G0W0 from r²SCAN predicts that Ti2WMo2Mn6In in Immm (start: r²SCAN) has a G0W0 electron lifetime at 2 eV of 4.7 fs, an electron IMFP at 2 eV (G0W0) of 0.9 nm, a G0W0 quasiparticle lifetime of holes 2 eV below the Fermi level of 5.6 fs, a hot-hole inelastic mean free path λh at 2 eV from one-shot GW of 1.0 nm and an electron IMFP at 5 eV (G0W0) of 0.6 nm. r2SCAN meta-GGA gives monoclinic Mo2Nb2O11 in Cm, #8 a magnetic moment per atom of 0.00 Bohr magnetons per atom. r2SCAN meta-GGA gives tetragonal VCdCaO3Te in P4/nmm, #129 (remark: the magnetic order is undecided) a maximum local moment m_max of 1.66 μB, a saturation magnetic polarisation Js of 0.00 T and an unsigned degree of spin polarisation at EF of 0.00 %. r2SCAN meta-GGA gives Fe8SiB15 in P1 (no spin) a density ρ of 5.97 g/cm^3, an energy of cohesion of 5.70 eV atom⁻¹ and a D(EF) of 0.358 per eV per atom. Experiment gives BaC2 (I4/mmm) a formation enthalpy of -17.7 kcal/mol (298 K). r2SCAN meta-GGA predicts that orthorhombic barium carbide in Cmcm, #63 has a ΔEf of -0.01 eV atom⁻¹. r²SCAN+DMFT at 600 K with a fixed double counting gives MgMn3CoNi3 in R-3m (double counting: fixed, kelvin: 600) a smaller of the magnetic-ion shares of the valence and conduction band edge states in DMFT, taken as 0 when no gap exists or a wide band sets it of 0.00 %. r²SCAN+rVV10 gives monoclinic Mo3PN4 in Cm, #8 a maximum local moment m_max of 1.13 μB, a saturation magnetic polarisation Js of 0.00 T, an unsigned degree of spin polarisation at EF of 0.00 % and an energy change from FM to the most stable non-FM ordering of -441 meV per magnetic atom. r²SCAN+U predicts that rhombohedral MoFe3O6 in R3, #146 has a computed Eg (direct) of 1.53 eV. r2SCAN meta-GGA predicts that orthorhombic MoTl2O6 in Pbcn, #60 has a ΔEf of -1.36 eV atom⁻¹. HSE06 hybrid DFT predicts that Rh2WO6 in P42/mnm has a magnetic moment per atom of 0.00 Bohr magnetons per atom. r2SCAN meta-GGA gives tetragonal CoThYC2 in I4mm, #107 a B0 of 124 GPa. Measurements on Ti5Si4 (tetragonal, P41212) find a density of 4.25 g/cm³. r2SCAN meta-GGA gives Ti5Si4 in Pnma a density ρ of 4.30 g/cm^3, a formation energy ΔEcp relative to the most competing phases of -17 meV atom⁻¹, an energy of cohesion of 5.49 eV atom⁻¹ and a D(EF) of 0.52 per eV per atom. r²SCAN+U gives orthorhombic CoLi2O3 in Fddd, #70 a density ρ of 4.22 g/cm^3 and a formation energy ΔEcp relative to the most competing phases of -9 meV atom⁻¹. r2SCAN meta-GGA gives tetragonal NbTi4N4 in I4/m, #87 a shear strain at maximum shear stress of 30 % and a τ_ideal on (001) along [100] of 29.1 GPa. r2SCAN meta-GGA predicts that monoclinic AgBaTe2 in C2/c, #15 has a computed Eg (direct) of 1.26 eV. r²SCAN+U predicts that orthorhombic CrFeCuAgO4 in Pmm2, #25 has a volume of 11.7 Å³/atom. r²SCAN+U gives monoclinic VFeYLaO6 in P2_1, #4 a maximum local moment m_max of 3.93 μB, a saturation magnetic polarisation Js of 0.30 T and an energy change from FM to the most stable non-FM ordering of -58 meV per magnetic atom. r²SCAN+U predicts that Cu2NiCl6 in C2/m has a ΔEf of -0.81 eV atom⁻¹. r2SCAN meta-GGA predicts that Ba3CuRu2O9 in Cmcm has a maximum local moment m_max of 1.38 μB, a saturation magnetic polarisation Js of 0.00 T and an energy change from FM to the most stable non-FM ordering of -65 meV per magnetic atom. r2SCAN meta-GGA gives orthorhombic LaBaSbO5 in Pnma, #62 a density ρ of 6.46 g/cm^3, a formation energy ΔEcp relative to the most competing phases of 26 meV atom⁻¹ and an energy of cohesion of 5.58 eV atom⁻¹. r2SCAN meta-GGA gives tetragonal Al2InMn in I4/mmm, #139 a magnetic moment per atom of 0.00 Bohr magnetons per atom. r²SCAN+rVV10 gives Ti3Ni4As4 in Pm a density ρ of 7.14 g/cm^3, an energy of cohesion of 5.01 eV atom⁻¹ and a D(EF) of 0.205 per eV per atom. r2SCAN meta-GGA predicts that a cubic SnCu4Mg(100) slab in F-43m, #216 has an E_surf of 1.36 J m⁻². r²SCAN+rVV10 predicts that orthorhombic SnNiLa2S6 in Pmc2_1, #26 has a ΔEf of -1.50 eV atom⁻¹.